At the DFT (LDA) level, ZrSSe [P3m1] shows a formation energy of -1.52 eV/atom.
According to DFT-PBEsol, CrAl2N3 [Pmmn] (on the lattice of TiAl2N3) has a net magnetization of 0.43 μB/atom.